First-principles data

Cr₃Si/6H-SiC(0001); r²SCAN with HSE06 band edges (remark: this method failed its lab check); n-type SBH 1.58 eV; p-type SBH 1.32 eV
amorphous Ti0.6P0.4O2.2 on GaN; r²SCAN with hybrid band edges (remark: a learned potential made the glass; this method failed a lab check: barrier for electrons); ΔEc (Ti₀.₆P₀.₄O₂.₂ relative to GaN) 1.394 eV
monolayer MoSSe (S side down) on Ru(11-20); r²SCAN+rVV10 with HSE06 band edges (remark: this method failed a lab check: a barrier's change between two contacts, against spectra); n-type SBH 0.87 eV; p-type SBH 1.077 eV
RuAl(110) on zinc blende-type SiC(110); r²SCAN+rVV10 with HSE06 band edges; n-type SBH 0.66 eV
interface between a-Hf₀.₇Al₀.₃O₁.₈₅ and WSe₂ monolayer; r²SCAN with hybrid band edges (remark: a learned potential made the glass; this method failed its lab check); ΔEc (Hf₀.₇Al₀.₃O₁.₈₅ relative to WSe₂) 1.638 eV; ΔEv (WSe₂ relative to Hf₀.₇Al₀.₃O₁.₈₅) 2.976 eV
amorphous Lu0.9Si0.1O1.55 on Ge; r²SCAN with hybrid band edges (remark: a learned potential made the glass; this method failed its lab check); ΔEc (Lu₀.₉Si₀.₁O₁.₅₅ relative to Ge) 2.788 eV; ΔEv (Ge relative to Lu₀.₉Si₀.₁O₁.₅₅) 2.473 eV
I41/amd MoB(001) on P42/mnm RuIn3(001); r²SCAN+rVV10 with HSE06 band edges (remark: this method failed a lab check: a barrier's change between two metals on one substrate); n-type SBH 0.22 eV; p-type SBH 0.34 eV
Ni3B on H-terminated diamond(111); r²SCAN with HSE06 band edges (remark: this method failed its lab check); n-type SBH 4.05 eV; p-type SBH 1.25 eV
Pd/c-BN(001); r²SCAN with HSE06 band edges (remark: this method failed its lab check); n-type SBH 3.44 eV; p-type SBH 2.34 eV
Sc3Si5 on Cd2SeTe(110); r²SCAN with HSE06 band edges (remark: this method failed a lab check: a barrier's change between two contacts on one III–V crystal; this method failed a lab check: a barrier's change between two nitrides or other such compounds on Si or Ge); n-type SBH -0.11 eV; p-type SBH 1.21 eV
GdSi/c-BN(110); r²SCAN with HSE06 band edges (remark: this method failed its lab check; 4f levels left out); n-type SBH 2.20 eV; p-type SBH 3.58 eV
NbGe₂/InAlAs₂(001); r²SCAN with HSE06 band edges (remark: this method failed a lab check: a barrier's change between two contacts on one III–V crystal; this method failed a lab check: a barrier's change between two nitrides or other such compounds on Si or Ge); n-type SBH 0.47 eV; p-type SBH 0.89 eV